compound  space group  method  result
PaMnRbN3  P21/m  HSE  calculated band gap Eg 2.49 eV
YEuF5  C2/c  r²SCAN  heat of formation -4.32 eV/atom
Ga4PtRh3Sr2  P-4m2  r²SCAN  bare Drude plasma energy 3.80 eV; minimum unscreened plasma energy over polarizations 2.86 eV; lowest plasmon excitation energy 12.73 eV; plasmonic figure of merit −ε′/ε″ at 633 nm 0.49; fraction of incident sunlight absorbed by an opaque specimen 36 %; daylight transmittance of a 10 nm film 31 %
SnY3Se2  C2/c  r²SCAN+rVV10  imaginary part of the interband dielectric function at 3 eV 8.8; imaginary part of the interband dielectric function at 5 eV 6.6
GaIrSc  P-62m  r²SCAN  reflectance dip wavelength 580 nm; R at the reflectance dip 37 %
Cr(Se2O5)(SeO4)  Cc  r²SCAN  site-averaged Cr spin moment (incl. induced contributions) 2 μ_B
Ni4La3  Cmcm  r²SCAN  La 5d orbital occupancy per atom 2.5; occupied La 5d band center relative to the Fermi level -2.17 eV; La 4f orbital occupancy per atom 0.2; occupied La 4f band center relative to the Fermi level -1.71 eV; Ni 3d orbital occupancy per atom 8.8; occupied Ni 3d band center relative to the Fermi level -1.86 eV
CmPSe4  P-1  r²SCAN+rVV10  formation energy relative to the convex hull 0.0 meV/atom; crystal binding energy relative to isolated atoms 4.01 eV/atom; mass density 5.97 g/cc; total magnetic moment 0.00 μB per formula unit; energy of formation including the spin-orbit interaction -0.918 eV/atom
RhNbP  Pnma  r²SCAN  main component Vzz of the EFG tensor at P 1.52 ×10²¹ V/m²; quadrupole asymmetry parameter for phosphorus 0.38
Sc2MgSn  P4/mmm  r²SCAN  Sc-site μ_spin magnitude (incl. SOC) 0.43 μ_B
Ni4CaGe2  P42/mnm  r²SCAN  (ρλ)_max (worst transport axis) 23.4 ×10⁻¹⁶ Ω m²
AmFr3Sb2O6  P-3m1  HSE  calculated smallest direct gap 3.06 eV